DFT results

At the rev-vdW-DF2 level, P at a subsurface interstitial site of Si-terminated C54-TiSi2(111) (axes a < b < c, 1.5 P atoms/nm², most stable site up to 2.15 Å deep) (remark: the clean surface is partly reconstructed; a host atom moved far off its site; metastable, as a structure with a displaced host atom lies over 1 eV lower) shows a vibrational frequency of P in the fixed host (lowest of three modes) of 189 cm⁻¹, a vibrational frequency of P in the fixed host (middle of three modes) of 247 cm⁻¹ and a vibrational frequency of P in the fixed host (highest of three modes) of 394 cm⁻¹.
At the rev-vdW-DF2 level, the transition state for diffusion of P into the Ni-terminated δ-Ni2Si(100) surface (axes b < a < c, 1.9 P atoms/nm², between its most stable site on the surface and that up to 2.15 Å deep) (remark: the saddle leads to a state with a displaced host atom) shows a vibrational frequency of P in the fixed host (lower of two modes across the path) of 236 cm⁻¹ and a vibrational frequency of P in the fixed host (higher of two modes across the path) of 382 cm⁻¹.
According to rev-vdW-DF2, subsurface interstitial P under the Si-terminated CoSi2(111) surface (2.0 P atoms/nm², most stable site 2.58 to 5.16 Å deep) (remark: metastable, as a structure with a displaced host atom lies over 1 eV lower) has a vibrational frequency of P in the fixed host (lowest of three modes) of 305 cm⁻¹, a vibrational frequency of P in the fixed host (middle of three modes) of 318 cm⁻¹ and a vibrational frequency of P in the fixed host (highest of three modes) of 345 cm⁻¹.